Calculated properties

tetragonal ordered Cs$_{1.5}$K$_{0.5}$S (space group No. 115), Sr dopant on a Cs site (site 2 of 3), site fraction 1/12
functional: PBEsol
energy of substitution: 0.26 eV